H interstitial in amorphous In-Ga-Zn-O (In:Ga:Zn = 5:1:6), mean over samples / HISS + transition-state theory with r2SCAN prefactors (remark: a learned potential made the glass; the activation energy is too high, to judge by measurements) / log10 of the defect's diffusivity in cm²/s (charge +1, at 100 °C): -16.4 / log10 of the defect's diffusivity in cm²/s (charge +1, at 200 °C): -13.1
hydrogen interstitial (H_i) in low-density amorphous InGaZnO4, density 4.75 g/cc, 168-atom sample no. 7 / HSE06 + transition-state theory with r2SCAN prefactors (remark: a learned potential made the glass; the activation energy is too high, to judge by measurements) / log10 of the defect's diffusivity in cm²/s (charge +1, at 100 °C): -19.5 / log10 of the defect's diffusivity in cm²/s (charge +1, at 200 °C): -15.8 / log10 of the defect's diffusivity in cm²/s (charge +1, at 300 °C): -13.4 / log10 of the defect's diffusivity in cm²/s (charge +1, at 400 °C): -11.7
H interstitial in amorphous In-Ga-Zn-O (In:Ga:Zn = 2:1:3), 162-atom sample no. 7 / HISS + transition-state theory with r2SCAN prefactors (remark: a learned potential made the glass; the activation energy is too high, to judge by measurements) / log10 of the defect's diffusivity in cm²/s (at 100 °C, Fermi level at the conduction band minimum, with trapping at charge -1): -19.9 / log10 of the defect's diffusivity in cm²/s (at 200 °C, Fermi level at the conduction band minimum, with trapping at charge -1): -16.0 / log10 of the defect's diffusivity in cm²/s (at 300 °C, Fermi level at the conduction band minimum, with trapping at charge -1): -13.4 / log10 of the defect's diffusivity in cm²/s (at 400 °C, Fermi level at the conduction band minimum, with trapping at charge -1): -11.6
amorphous gallium zinc oxide (Ga:Zn = 1:2 in atomic ratio) with interstitial hydrogen, 156-atom sample no. 3 / r2SCAN + transition-state theory (remark: a learned potential made the glass; the activation energy is too high, to judge by measurements) / log10 of the defect's diffusivity in cm²/s (charge +1, at 100 °C): -17.2